DFT results

LaHf2Ir2 (100) surface (No. 139), 4.5 Å thick film; r²SCAN+SOC; calculated band gap: 0.00 eV
Pb2HgSnTe2Se2 (No. 10); PBEsol (remark: doubtful: the cells may differ in a second way, such as a distortion that only some of them made, so their differences needn't come from the stated change); calculated band gap: 0.00 eV
LaRhPF (No. 129); HSE06; calculated band gap: 0.00 eV
Mg3La (0001) surface (No. 194), 5.2 Å thick film; HSE06; calculated band gap: 0.00 eV [experiment: bulk Mg3La (Fm-3m): band gap 0 eV (a metal, no gap)]
Mg3La3Ir2Au (10-10) surface (No. 189), 13.1 Å thick film; HISS; calculated band gap: 0.00 eV
Co2Pt2NiAl (010) surface (No. 12), 5.5 Å thick film; HSE06; calculated band gap: 0.00 eV
K2PtAs2 (No. 63); HSE06; calculated band gap: 1.03 eV
HgTeCl (No. 2), nanosheet, layer count 1; HSE06+D3; calculated band gap: 2.05 eV
FeAuSb4 (P21/c), (010) surface, 9.6 Å film; HSE06; calculated band gap: 0.00 eV
Pb4Cd2Te5Se (No. 12); HSE06; calculated band gap: 0.38 eV
BaSrMn2F12 (No. 166); HSE06; calculated band gap: 5.21 eV
Ba5As3 (No. 193); PBEsol; calculated band gap: 0.00 eV
RbAu2AsS4 (100) surface (No. 23), 9.3 Å thick film; PBEsol; calculated band gap: 0.81 eV
cesium peroxide (CsO) (No. 64), (110) surface, 15.9 Å thick film; HSE12s; calculated band gap: 2.07 eV
PdZn8 (110) surface (No. 139), 11.5 Å thick film; HSE06; calculated band gap: 0.00 eV
MnCu3Al6 (No. 156); PBEsol+DMFT; calculated band gap: 0.00 eV
Co2Pd2Ni (R3m), (11-20) surface, 3.9 Å film; r2SCAN; calculated band gap: 0.00 eV
HgTl2PbBr4 (No. 12); DD-r²SCANH; calculated band gap: 2.96 eV
In4PAsSb2 (No. 38); SCAN0; calculated band gap: 0.93 eV
LaPtGa2 (Cmcm), (100) surface, 8.7 Å film; r²SCAN+SOC; calculated band gap: 0.00 eV
RuIr3Pt2Ni2Si8 (No. 8); N12; calculated band gap: 0.00 eV
TaAu, thin (101)-oriented layer, ~12 Å slab cut parallel to the {111} planes of the cubic parent structure; HSE06; calculated band gap: 0.00 eV
Nb2Rh3Zn (No. 123); v2-sregTM; calculated band gap: 0.00 eV
MoRuGe (11-20) surface (No. 187), 8.4 Å thick film; HSE06; calculated band gap: 0.00 eV
Pu2O2ICl (No. 99); r2SCAN (remark: doubtful: the cell isn't fully relaxed); calculated band gap: 0.00 eV
La6SbTe3S2 (No. 12); HSE06; calculated band gap: 0.00 eV
Zr4GeC2As (11-20) surface (No. 187), 8.4 Å thick film; HSE03; calculated band gap: 0.00 eV
Fe6BGe2 (No. 189); PBEsol; calculated band gap: 0.00 eV
Zr2AuAg (100) surface (No. 139), 4.2 Å thick film; HSE06; calculated band gap: 0.00 eV
Nb6Mo5Ru (001) surface (No. 71), 13.5 Å thick film; HSE06; calculated band gap: 0.00 eV
Cd2STe (100) surface (No. 31), 6.5 Å thick film; HSE06; calculated band gap: 2.46 eV
CdPbAsP (010) surface (No. 9), 4.3 Å thick film; r2SCAN; calculated band gap: 1.03 eV